Computed values

compound	symmetry	system	functional	lowest zone-center optical phonon frequency (negative if imaginary) [cm⁻¹]
Ba₂Rh	Fm3̄m, cubic	on the lattice of Sr2Rh	optB88-vdW	104.6